First-principles data

- Cu$_2$InGaTe$_2$Se$_2$ [C2], $\mathrm{H_{i}}$ defect, growth conditions most conducive to defect formation: r2SCAN+rVV10 with HSE06 band edges defect formation enthalpy with the Fermi energy at midgap 1.75 eV
- delta′-SrSiO$_3$, $\mathrm{P_{Si}}$ defect, 4e site at (0.45, 0.65, 0.12), most favorable growth conditions for the defect: r2SCAN with HSE06 band edges defect formation enthalpy with the Fermi energy at midgap 0.40 eV